* antiparallel bilayer of boron phosphide on WS2 in AbA Cb stacking, site order bottom to top, uppercase = anion, coherently strained layers: r2SCAN+rVV10 (remark: not checked against measurements) energy relative to AbA Ba stacking -24.63 meV per unit cell, interlayer distance between facing atomic planes 3.386 angstrom, change in electrostatic potential from the bottom vacuum to the top vacuum 189.4 mV, interlayer shear mode (SM) frequency for rigid layers 27.5 1/cm, ω_LBM (rigid layers) 54.4 1/cm, electron transfer from the bottom layer to the top layer -7.88 ×10¹² cm⁻²